First-principles data

We ran r2SCAN+rVV10 on rhombohedral AgGe₂SbTe₄ [No. 160] and found that its mass density is 6.74 g/cm^3, its energy relative to the most stable decomposition products is 34 meV per atom and its cohesive energy per atom is 3.07 eV per atom.
We ran r2SCAN on cubic Fe₂AlSi [No. 225] and found that its mass density is 6.48 g/cm^3, its energy relative to the most stable decomposition products is 33 meV per atom, its cohesive energy per atom is 4.64 eV per atom and its N(E_F) is 0.63 per eV per atom.